Computed values

compound  symmetry  case  theory  remark  total spin population on the Cl atoms [electrons]  total spin population on the Ge atoms [electrons]  total spin population on the O atoms [electrons]  total spin population on the Zr atoms [electrons]
monoclinic zirconium(IV) oxide  No. 14  Cl(O)–Ge(Zr) pair, S = 1/2 center of charge 0 and roughly C1 symmetry, on the O site coordinated by 3 Zr at 2.09 Å on average  HSE06 hybrid DFT  this charge is never the stable one  0.09  0.44  0.39  0.08